Computed values

Q: What does r2SCAN+rVV10 give for BaPt (space group P63/mmc)?
A: The ΔEf is -0.9 eV/atom.

Q: What does hybrid DFT (HSE06) give for Bi4Se5S (space group C2/m)?
A: The calculated band gap Eg is 0.5 eV.

Task: estimate the hybrid DFT (HSE06) result for NaSnF5 (space group C2/c).
Answer: calculated band gap Eg 7.0 eV

Task: estimate the r2SCAN+rVV10 result for Zr3AlC2 MAX phase.
Answer: mean atomic volume 16 Å³ per atom

Q: What does G₀W₀@r2SCAN give for Rb2Te3 (rubidium telluride) (space group Pnma)?
A: The calculated G0W0 direct quasiparticle gap is 1.91 eV.

Task: estimate the HSE06+D3 result for orthorhombic Ca2Si.
Answer: total magnetic moment per atom 0.0 μ_B/atom

Q: What does HSEsol give for chalcopyrite CdGeP2 (space group I-42d)?
A: The εs is 12.
Experiment gives CdGeP2 (I-42d) a static permittivity of 12.02 (chalcopyrite).

Task: estimate the hybrid DFT (HSE06) result for La3AlS6 (lanthanum aluminum sulfide) (space group Cmc21).
Answer: calculated minimum direct energy gap 3.09 eV, calculated density 4.05 g/cm^3 and energy relative to competing phases -3 meV per atom

Q: What does hybrid DFT (HSE06) give for BaAg2SnS4 (barium silver tin sulfide) (space group I222)?
A: The n-type Fermi surface complexity factor Nv*K* from HSE06 is 1, the smallest principal electron effective mass (HSE06) is 0.22 m_0, the maximum eigenvalue of the electron effective mass tensor at the HSE06 level is 0.46 m_0, the smallest HSE06-calculated vertical energy difference between the electron band and the next band near the CB edge is 1.58 eV, the assured electron complexity factor (HSE06) is 1 and the assured conduction-band density of states effective mass at the HSE06 level is 0.32 m_0.

Task: estimate the DFT (r2SCAN) result for EuIr2Si2 (europium iridium silicide) (space group I4/mmm).
Answer: calculated density 11.51 g/cm^3, energy relative to competing phases -131 meV per atom, atomization energy per atom 6.21 eV/atom and electronic density of states at the Fermi level N(EF) 0.51 per eV per atom

Q: What does Boltzmann equation in r2SCAN+rVV10 give for BaAu2SnS4 (space group I222)?
A: The fraction of the phonon thermal conductivity carried by interband tunneling at 300 K (r2SCAN BTE) is 6.69 %, the lattice thermal conductivity anisotropy ratio κ_max/κ_min at 300 K (BTE, r2SCAN) is 2.60, the r2SCAN BTE phonon thermal conductivity κph in the direction of poorest heat conduction at 300 K is 0.65 W/m-K, the mean phonon Γ/ω at 300 K (r2SCAN BTE) is 2.88 % and the average κL at 300 K (BTE, r2SCAN) is 1.21 W/m-K.

Task: estimate the DFT (r2SCAN) result for ScZr7 intermetallic (space group Immm).
Answer: lowest principal value of ρe-ph at 300 K from r2SCAN with any correction for spin-orbit interaction 54.58 uOhm cm

Task: estimate the r2SCAN+rVV10 result for KLaO2 (potassium lanthanum oxide) (space group R-3m).
Answer: ΔEf -2.9 eV/atom

Q: What does PBE0 give for ZrSnF6 (zirconium tin fluoride) (space group P2/c)?
A: The εs is 12.

Task: estimate the r2SCAN+rVV10 result for CaCdGe2As4 (space group I-4).
Answer: total magnetic moment per atom 0.0 μ_B/atom

Q: What does DFT (r2SCAN) give for Fe5Ni7 intermetallic (space group P4/mmm)?
A: The total magnetic moment per atom is 1.6 μ_B/atom.